PBEsol predicts that tetragonal Rb$_{4}$K$_{2}$OTe$_{2}$ (space group I4/mmm) has a m$_{e}$* of 0.26 m_e.
PBEsol gives orthorhombic ordered AlP$_{0.2}$Sb$_{0.8}$ (space group Imm2) a m$_{e}$* of 0.40 m_e.